DFT results

Crystal & Symmetry & Method & B$_0$ [GPa] \\
\hline
Ta$_4$BAs & P4/mcc & r2SCAN & 231 \\
Ti2RhPt & P4/mmm & r2SCAN & 208 \\